PbS [#194]
functional: r2SCAN
lattice constant a: 4.123 Å
lattice constant c: 7.335 Å
density: 7.358 g/cm³
mean distance to the nearest neighbour: 3.005 Å
mean distance from S to its 6 nearest neighbours: 3.005 Å
experiment: PbS (rock salt, Fm-3m): density = 7.6 g/cm³ (300 K)